First-principles data

Within PBE, a sheet of HfSe2 is found to have a min. optical phonon freq. at Γ (imag. as negative) of 90.74 cm^-1.